DFT results

NbS$_{6}$Sn$_{2}$ (C2/m, #12)
functional: rVV10
density of states N(E) averaged over approximately E$_{F}$ ± 0.4 eV: 0.319 states/eV per atom

Cu$_{3}$Pt$_{2}$ (P4$_{2}$/m, #84), neutral Pt vacancy defect (VPt), 40-atom cell
functional: r²SCAN
density of states N(E) averaged over approximately E$_{F}$ ± 0.4 eV: 0.583 states/eV per atom

FeIr$_{6}$Mo (P4/mmm, #123), Nb-on-Mo substitution (NbMo), 1 in 4
functional: PBEsol+SOC
remark: not the ground state
density of states N(E) averaged over approximately E$_{F}$ ± 0.4 eV: 0.872 states/eV per atom
total magnetization of the cell: 13.35 Bohr magnetons
maximum site-projected spin moment: 2.819 Bohr magnetons
largest orbital moment magnitude on any atom: 0.095 Bohr magnetons

ScPt3Al2 (P63/mmc), (10-10) surface, 11.1 Å film
functional: r²SCAN
average nearest-neighbor distance: 2.548 Å
film thickness (nucleus to nucleus): 9.675 Å
minimum interatomic distance: 2.421 Å

BeCdSe$_{2}$(100) (Pna2$_{1}$, #33), 16.8 Å film
functional: TASK
CBM depth below vacuum: 2.82 eV

Bi2Se3 (P-3m1)
functional: N12-SX
computed E$_{gap}$: 1.18 eV
observed: Bi2Se3 (tetradymite, R-3m): band gap = 0.27 eV (298 K)

orthorhombic CaCl$_{2}$ (Pnnm, #58)
functional: GGA-PBEsol
computed width of the largest electronic gap close to E$_{F}$: 5.268 eV
computed E$_{LUMO}$ − E$_{HOMO}$: 5.268 eV
observed: band gap = 10.5 eV (single crystal, XPS and quantum yield)

InGa2Te3 (Cm), sheet, 1 layer
functional: HSEsol+SOC
E$_{vac}$ − E$_{VBM}$: 5.38 eV

Cd$_{4}$MgS$_{3}$Te$_{2}$ (I$\bar{4}$m2, #119)
functional: PBE0+SOC
computed width of the largest electronic gap close to E$_{F}$: 2.163 eV
computed E$_{LUMO}$ − E$_{HOMO}$: 2.163 eV

Ge$_{3}$HfLa$_{2}$Rh$_{4}$ (P$\bar{4}$m2, #115), neutral interstitial Hf (Hf$_\text{i}$), 30-atom cell
functional: GGA-PBEsol
density of states N(E) averaged over approximately E$_{F}$ ± 0.4 eV: 0.576 states/eV per atom

Cd$_{2}$Hg$_{2}$S$_{5}$Zn(010) (Cm, #8), 4.1 Å film
functional: r2SCAN+SOC
remark: doubtful: it includes the strain energy of another functional's geometry
surface energy per unit area: 0.30 J/m2

SiTe2 (C2/c), In substituting for Si, 1 in 12
functional: PBEsol+D3
remark: doubtful: it includes the strain energy of another functional's geometry
ΔE$_{sub}$: -0.10 eV